1. Mg2SnGeN4 in Pmn2_1, Au_Mg defect, substituted fraction x = 1/8: DFT (LDA) net magnetic moment of the simulation cell (spin only) 1 μ_B, highest spin magnetic moment among all atomic sites 0.289 μ_B